Simulation summary

L12 Pd3Ag
functional: r2SCAN+D3(BJ)-ATM
remark: doubtful
average Fermi velocity: 3.132 10⁵ m/s

tetragonal Ag1 Al1 Zr2 (space group #123), uniaxial ε_[110] = +1.5%, ε_⊥ = 0
functional: MS-B86bl
average Fermi velocity: 3.549 10⁵ m/s
E_strained − E_unstrained: 1.947 meV atom⁻¹
longitudinal stress in uniaxial tension (+) or compression (−): 2.272 GPa

cubic Ba1 Ca1 (space group #227), at the lattice parameters of BaSr
functional: WC
remark: doubtful
average Fermi velocity: 2.066 10⁵ m/s

cubic Cr1 Fe1 W2 (space group #225), at the lattice parameters of Ta2CrFe
functional: v2-sregTM
remark: doubtful
average Fermi velocity: 3.037 10⁵ m/s

trigonal Ag1 Cu1 (space group #164)
functional: r2SCAN+SOC
remark: doubtful
average Fermi velocity: 12.06 10⁵ m/s

TiTaWRh (space group F-43m)
functional: HSE06
average Fermi velocity: 3.544 10⁵ m/s

L12 Ni3Ge (space group Pm-3m), -4.5% biaxial strain in the (111) plane, other dimensions held
functional: LDA+SOC
average Fermi velocity: 1.590 10⁵ m/s

tetragonal Au2 Cu1 Zn1 (space group #123)
functional: PBEsol
remark: doubtful
average Fermi velocity: 9.362 10⁵ m/s

tetragonal Ag1 Cu1 Pt1 (space group #107)
functional: LDA
remark: doubtful
average Fermi velocity: 7.714 10⁵ m/s

hexagonal As1 Sn1 (space group #194)
functional: vdW-DF3-opt1
remark: doubtful
average Fermi velocity: 8.974 10⁵ m/s

tetragonal Ag2 Ca1 Sr1 (space group #123)
functional: optB88-vdW
remark: doubtful: the k-mesh, or the interpolation on it, may be too coarse
average Fermi velocity: 5.098 10⁵ m/s

orthorhombic Mg1 Zr3 (space group #25)
functional: HSE06
average Fermi velocity: 2.034 10⁵ m/s